[DFT-PBEsol] CrPt3 [P63/mmc]: lowest ω_opt(Γ) (< 0 if imaginary) = 57.05 cm^-1
[PET-OMat-S (machine-learned potential)] tetragonal TiWCu [P4/nmm, No. 129]: lowest ω_opt(Γ) (< 0 if imaginary) = 106.1 cm^-1
[PET-OMat-S (machine-learned potential)] tetragonal Ti5CuAl4 [P4/mmm, No. 123]: lowest ω_opt(Γ) (< 0 if imaginary) = 79.97 cm^-1
[MACE-MPA-0 (machine-learned potential)] La6P5S [C2/m]: lowest ω_opt(Γ) (< 0 if imaginary) = 88.05 cm^-1